compound  space group  theory  result
CrIn2SbO8  Cmmm  PBEsol  G_VRH 77.47 GPa; E_Hill 204.1 GPa; maximum spin magnetic moment on a single atom 0.947 μ_B; Poisson's ratio (Voigt–Reuss–Hill average) 0.317; longitudinal wave speed c_L in a polycrystal 6.782 km/s; transverse elastic wave velocity in the polycrystal 3.508 km/s
orthorhombic CdZrZnSn  Pmmm, No. 47  PET-MAD-S 1.6 (machine-learned potential)  G_VRH 40.81 GPa; E_Hill 105.9 GPa; Poisson's ratio (Voigt–Reuss–Hill average) 0.297; longitudinal wave speed c_L in a polycrystal 4.177 km/s; transverse elastic wave velocity in the polycrystal 2.245 km/s; Debye temperature from elastic constants 275.5 K